First-principles data

When a neutral Ta self-interstitial in Ba2ScTaO6 (No. 123) (vs. pure elements, 30 atoms/cell) is calculated with LDA (remark: doubtful: it includes the strain energy of another functional's geometry), the energy of formation is 5.40 eV. When substitutional Bi on the S site in 2H-niobium(IV) sulfide (No. 194) (substitution level 1/16) is calculated with optB88-vdW (remark: doubtful: the cells may differ in a second way, such as a distortion that only some of them made, so their differences needn't come from the stated change), the density of states N(E) averaged over approximately E_F ± 0.4 eV is 0.661 states/eV per atom. We ran HSE06 on the (11-20) surface of TaV3Ga2C2 (P3m1) (7.4 Å film) (remark: doubtful: it includes the strain energy of another functional's geometry) and found that its γ_surf is 2.76 J/m². When the (100) surface plane of Ni4Au2Sn7 (No. 12) (13.2 Å thick layer) is calculated with vdW-DF2, the density of states N(E) averaged over approximately E_F ± 0.2 eV is 0.473 states/eV per atom. When substitutional Ag on the Mn site in G-phase MnAl12 (substitution level 1/4) is calculated with LDA, the density of states N(E) averaged over approximately E_F ± 0.4 eV is 0.334 states/eV per atom. We ran SOGGA11 on a neutral Sc interstitial in Sc2Mn2CSi2 (I4/mmm) (35-atom cell, from the pure elements) (remark: doubtful: it includes the strain energy of another functional's geometry) and found that its energy of formation is 4.96 eV. We ran r²SCAN on substitutional Al on the Pt site in MgPtIn4 (No. 140) (substitution level 1/4) and found that its lattice parameter a is 6.987 Å, its unit-cell parameter c is 11.11 Å, its average nearest-neighbor distance at the 10-coordinate dopant site is 2.977 Å and its relative change in volume per atom is 2.077 %. We ran GGA-PBEsol on Ti3Ta (No. 44) and found that its density of states N(E) averaged over approximately E_F ± 0.2 eV is 1.245 states/eV per atom and its average band velocity magnitude at E_F is 2.869 10⁵ m/s. We ran HSE06 on Al3InGa6P10 (No. 1) and found that its mean Al–neighbor distance (4 nearest neighbors) is 2.370 Å. When a sheet of PbZnO2 (P4mm) (1 layer) is calculated with r²SCAN (remark: doubtful: it includes the strain energy of another functional's geometry), the ΔE_f is -1.27 eV/atom. When a neutral missing Pt atom (9-fold site) in ThPtAl (No. 157) (vs. pure elements, 54 atoms/cell) is calculated with GGA-PBEsol, the energy of formation is 3.39 eV. When the (100) surface plane of ordered Mg0.5Zn0.5O (No. 59) (7.5 Å thick layer) is calculated with LDA, the VBM depth below vacuum is 4.70 eV.